Simulation summary

compound, space group, measured, theory, remark, result
Zn2FeV3O11, "P-1, no. 2", -, r2SCAN+U, -, net magnetization 0.00 μB/atom
Pd6SnSbTe, "I4mm, no. 107", -, r²SCAN, "metallic, and in good metals electrons carry most of the heat", B/G 2.98; speed of longitudinal sound waves 4.07 km/s; shear wave velocity 1.96 km/s; v_m 2.20 km/s; θ_Debye 247 K; κ_min 0.63 W/(m K)
AgRuO4, P-1, -, r²SCAN, -, shortest O–O distance 1.41 Å; distance between the nearest ruthenium and oxygen atoms 1.76 Å; distance between the nearest silver and oxygen atoms 2.20 Å
Mn2Rh3Ga, "Cmmm, no. 65", -, r²SCAN, -, mean Bader atomic volume of manganese 10.3 Å³; mean Bader atomic volume of rhodium 17.1 Å³; mean Bader atomic volume of gallium 11.1 Å³
Ba3BiSn2O9, P-3m1, -, r²SCAN, -, ε_1 at 633 nm 4.5; imaginary part of the relative permittivity at 633 nm 0.12
Ag2Cu(SeO3)2, C2/m, -, r2SCAN+rVV10, -, energy above the ground-state hull 59 meV atom⁻¹; cohesive energy 3.64 eV atom⁻¹; calculated density 5.47 g cm⁻³
LiPd(IO3)4, "P-1, no. 2", -, r2SCAN+rVV10, -, cell volume per atom 14.0 Å^3/atom
Ti2C, "Pbcn, no. 60", -, r²SCAN, -, average partial charge on titanium by Bader partitioning 1.18 e; average partial charge on carbon by Bader partitioning -2.37 e
CuNi3O4, Cmmm, -, r2SCAN+U, -, net magnetization 0.00 μB/atom
TaNi15Sb4, "P4/mmm, no. 123", -, r²SCAN, -, Ta 5d PDOS per atom integrated over occupied states 4.1; centre of gravity of the occupied Ta 5d states with respect to the Fermi energy -3.85 eV; Ni 3d PDOS per atom integrated over occupied states 8.9; centre of gravity of the occupied Ni 3d states with respect to the Fermi energy -2.17 eV; Sb 5s PDOS per atom integrated over occupied states 1.6; centre of gravity of the occupied Sb 5s states with respect to the Fermi energy -11.11 eV
Y3Mg3CuAuAl, "P-6, no. 174", -, r²SCAN, -, distance between the nearest magnesium and copper atoms 2.72 Å; distance between the nearest magnesium and aluminum atoms 2.96 Å; distance between the nearest magnesium and gold atoms 3.00 Å; distance between the nearest yttrium and gold atoms 3.00 Å
CrF3·3H2O, "R3m, no. 160", CrF3(H2O)3 (phase not stated): density = 2.2 g/cm³ (298 K), r2SCAN+U+rVV10, -, energy above the ground-state hull 0.0 meV atom⁻¹; calculated density 2.40 g cm⁻³
BaMnWO6, "P312, no. 149", -, r2SCAN+U, -, energy above the ground-state hull 32 meV atom⁻¹; calculated density 6.01 g cm⁻³
Na2Cu(SeO4)2, "P-1, no. 2", -, r2SCAN+U, -, enthalpy of formation -1.23 eV atom⁻¹
K2Ag2SiS4, Fddd, -, r2SCAN shifted to the HSE06 gap, -, n_∞ 2.13; electronic dielectric constant 4.54; refractive index at 589 nm 2.22; long-wavelength birefringence 0.066; birefringence (λ = 589 nm) 0.073; Abbe number (ν_d) 18
Ag6F5, "C2/m, no. 12", -, r²SCAN, -, ε_1 at 633 nm 3.4; imaginary part of the relative permittivity at 633 nm 5.2
TiTaCrRh, P4mm, -, r²SCAN, -, average partial charge on titanium by Bader partitioning 1.24 e; average partial charge on tantalum by Bader partitioning 0.66 e; average partial charge on chromium by Bader partitioning -0.51 e; average partial charge on rhodium by Bader partitioning -1.39 e
K2Na(O2)4, "P-1, no. 2", -, r²SCAN, -, shortest O–O distance 1.27 Å; distance between the nearest sodium and oxygen atoms 2.34 Å; distance between the nearest potassium and oxygen atoms 2.78 Å
Sc6CrSb2, "P-62m, no. 189", -, r²SCAN, -, magnitude of C_Q(Sb) 20.4 MHz; highest Sb NQR frequency 6.11 MHz
GaGeSe3, P-31m, -, r2SCAN+rVV10, -, average partial charge on gallium by Bader partitioning 1.09 e; average partial charge on germanium by Bader partitioning 0.74 e; average partial charge on selenium by Bader partitioning -0.61 e
Sm(SO4)(OH), "P21/c, no. 14", -, r²SCAN, -, enthalpy of formation -2.29 eV atom⁻¹
KNaGe2Cl6, "C2/c, no. 15", -, r2SCAN+rVV10, -, band center ε_3p − E_VBM of occupied Cl states -2.30 eV
BaGa2Si2, "Cmcm, no. 63", -, r²SCAN, -, Ba 5p PDOS per atom integrated over occupied states 5.9; centre of gravity of the occupied Ba 5p states with respect to the Fermi energy -14.24 eV; Ga 4s PDOS per atom integrated over occupied states 1.1; centre of gravity of the occupied Ga 4s states with respect to the Fermi energy -7.04 eV; Ga 4p PDOS per atom integrated over occupied states 2.3; centre of gravity of the occupied Ga 4p states with respect to the Fermi energy -3.66 eV
CoTe, "P4/nmm, no. 129", -, r2SCAN+rVV10, -, bulk modulus B_0 31 GPa